Computed values

Tl2Re3Se6 [C2/c, #15] by r2SCANh -> formation energy -0.55 eV atom⁻¹
MoSi2-type Ti2Pd [I4/mmm], (103) surface by r2SCAN -> surface energy σ 1.92 J m-2